Computed values

## monoclinic MoZrW$_2$C$_4$ (molybdenum zirconium tungsten carbide) (space group P2/m)
HISS results
computed band gap: 0.00 eV

## tetragonal YbScRh$_2$Te$_2$ (ytterbium scandium rhodium telluride) (space group P$\bar{4}$m2)
SCAN+rVV10 results
volume: 20.8 Å³/atom

## KReF6 (space group Fm-3m), +3% uniaxial strain along [110]
DFT (PBEsol) results
density: 3.071 g/cm³
mean distance to the nearest neighbour: 1.981 Å
shortest distance from F to its first shell of neighbours: 1.890 Å
longest distance from F to its first shell of neighbours: 1.891 Å
mean transverse strain: -1.396 %

## rhombohedral Pd$_2$Te$_3$ (palladium telluride) (space group R$\bar{3}$)
DFT-LDA results
density of states within about 0.2 eV of the Fermi level: 0.514 states/eV per atom

## Tb2O3 (space group P-3m1), +2% biaxial strain in the (0001) plane, other dimensions held
DFT (PBEsol) results
remark: doubtful: the cells may be in different spin or electronic states, so their differences needn't come from the stated change
mean distance to the nearest neighbour: 2.312 Å
longest distance from Tb to its first shell of neighbours: 2.595 Å

## cyclohexasulfur (S), under 8 GPa
HSE06+D3 results
computed smallest direct gap: 2.734 eV

## LiTaO3 (space group Pnma), at 6 GPa
HSE06 hybrid DFT results
lattice constant a: 5.041 Å
lattice constant b: 7.962 Å
lattice constant c: 4.666 Å
density: 8.367 g/cm³
mean distance to the nearest neighbour: 1.882 Å
shortest distance from O to its first shell of neighbours: 1.867 Å
lab value: LiTaO3 (trigonal, R3c) at ambient pressure: density = 7.45 g/cm³ (single crystal, 298 K)

## trigonal Zn$_2$SnPbW$_2$O$_{12}$ (space group P$\bar{3}$)
DFT-LDA results
computed band gap: 1.33 eV